At the r²SCAN level, C2GaMo4Si (P-6m2) shows an enthalpy of formation of -0.12 eV/atom. According to r2SCAN+rVV10, K3Np3HfS8 (R-3m) has a size of the Hf NMR quadrupolar coupling CQ of 141 MHz and a maximum hafnium nuclear quadrupole resonance (NQR) frequency of 30.2 MHz. According to r²SCAN, intermetallic Sc2MgAu2 (P4/mbm) has a minimum Sc–Au interatomic distance of 2.80 Å and a minimum Mg–Au interatomic distance of 2.98 Å. According to r2SCAN+rVV10 shifted to the HSE06 gap, Rb4La3YS8 (R-3m) has a n(E ⊥ c) at 589 nm of 2.27 and a refractive index at 589 nm for light polarized along c of 2.15.